Calculated properties

Formula  Space group  System  Method  Result
monoclinic La₄IrRh₃Au₂  #8  -  hybrid DFT (HSE06)  density of states within about 0.2 eV of the Fermi level 0.435 states/eV per atom
tetragonal Ca₂Li₂STeF₂  #99  -  rev-vdW-DF2  lattice constant a 3.972 Å; lattice constant c 8.930 Å; density 3.438 g/cm³; mean distance to the nearest neighbour 2.431 Å
tetragonal RhPdNi₂Ge₂  #99  under uniaxial strain of +0.75% in the [100] direction  DFT (PBEsol)  volume 13.1 Å³/atom
Ta2Ru3IrCo2  Pmm2  -  SevenNet-0 (machine-learned potential)  bulk modulus 250 GPa